Computed values

When a neutral zinc vacancy (V_{Zn}) (site 6 of 8) in trigonal Zn2SeTe [P3m1, no. 156] (48-atom cell) is calculated with DFT (LDA) (remark: doubtful), the cell spin magnetic moment is 0.222 μ_B and the maximum site-projected spin moment is 0.059 μ_B. We ran DFT (LDA) on the (001) tetragonal Ir2NiO6 surface [P42/mnm, no. 136] (18.5 Å film) (remark: doubtful: it includes the strain energy of another functional's geometry) and found that its E_surf is 3.68 J m⁻². We ran DFT-r2SCAN on the (110) surface of HfV2O6 [C2/m] (9.7 Å film) and found that its net spin moment is 0.22 μB/atom. When tetragonal NaAgAl2Se4 [I-4, no. 82] is calculated with DFT (LDA), the electron effective mass m* is 0.17 m₀. When the (11-20) rhombohedral Ga4BP4Sb surface [R3m, no. 160] (7.6 Å film) is calculated with DFT-PBEsol, the E_surf is 0.49 J m⁻². When tetragonal ZrV2Ga4 [I4/mmm, no. 139] is calculated with WC, the D(E) averaged from about 0.4 eV below to about 0.4 eV above EF is 0.498 states/eV per atom. When the (11-20) rhombohedral LiN3 surface [R-3m, no. 166] (4.9 Å film) is calculated with DFT-r2SCAN, the electron affinity χ is 2.02 eV. When substitutional tellurium on the sulfur site (Te_{S}) (site 2 of 3) in wurtz-stannite Cu2CdSiS4 (1 in 16) is calculated with vdW-DF3-opt2 (remark: doubtful: it includes the strain energy of another functional's geometry), the substitutional energy is 1.48 eV.